DFT-r2SCAN predicts that Cu substituting for Al at the (101)[010] symmetric tilt grain boundary in θ-CuAl2 (1.08 solute atoms per nm²) (remark: a lower structure of the clean boundary exists) has a minimum Cu-Cu internuclear distance of 2.48 angstrom, a minimum Cu-Al distance of 2.48 angstrom and a change in grain boundary normal expansion with respect to the clean boundary of -0.04 angstrom. r2SCAN-D4/SMD//B3LYP-D4 with no outer waters gives the aqueous conversion of [Ga(OH)2(H2O)4]⁺ (octahedral, singlet) to [Ga(OH)2(H2O)2]⁺ (tetrahedral, singlet) (water gained or lost referenced to the liquid) (remark: not checked against measurements) a ΔG° at 25 °C of 20.5 kJ/mol.